Calculated properties

- In2Ga2P3Bi (Cm), (010) surface, 10.2 Å film: DFT (LDA) electron affinity (EA) 4.25 eV
- wurtzite AlN (P63mc), (10-10) surface, 13.5 Å film: PBE0@PBE electron affinity (EA) 2.31 eV; vs measured: AlN (wurtzite, P63mc): electron affinity 1.9 eV (298 K)
- orthorhombic Ga<sub>2</sub>AlAsSb<sub>2</sub> (Imm2), (100) surface plane, 6.4 Å thick: SCAN electron affinity (EA) 4.72 eV
- monoclinic Ba<sub>2</sub>BiTaO<sub>6</sub>, (010) surface plane, 12.2 Å thick: DFT-PBE electron affinity (EA) 2.65 eV